DFT results

With rev-vdW-DF2 on r²SCAN+rVV10 geometries, we obtain for 1T-HfSe2 monolayer, free-standing, with one top-side Se point vacancy and one Bi atom (remark: the same calculation in r2SCAN+rVV10 missed its lab check; may not be converged) a binding energy (at its deepest site, against the free atom, positive if bound) of 2.96 eV, an energy relative to the free atom (at the transition state for passing through) of 0.87 eV, an energy relative to an adatom on the pristine sheet (at its deepest site) of -2.41 eV and an energy relative to an adatom on the pristine sheet (at the transition state for passing through) of 1.41 eV.

Calculations on lone potassium atom on a free-standing one-layer 1H-MoSe2 membrane with a small pore of two neighbouring missing Se columns with HSE06+rVV10 on r²SCAN+rVV10 geometries (remark: the same calculation in r2SCAN+rVV10 missed its lab check) yield a binding energy (at its deepest site, against the free atom, positive if bound) of 3.20 eV, an energy relative to the free atom (at the transition state for passing through) of -1.85 eV, an energy relative to an adatom on the pristine sheet (at its deepest site) of -1.62 eV and an energy relative to an adatom on the pristine sheet (at the transition state for passing through) of -0.27 eV.